A Ga atom (bonded to 4 O at 1.81 to 1.86 Å) in reduced-density amorphous InGaZnO₄ (ρ = 4.75 g cm⁻³) (defect-free, melt-quenched sample 4) was studied in r²SCAN (remark: such values missed their lab check; a learned potential made the glass), where its quadrupole coupling C_Q of ⁷¹Ga equals 17.8 MHz and its field-gradient asymmetry η equals 0.22.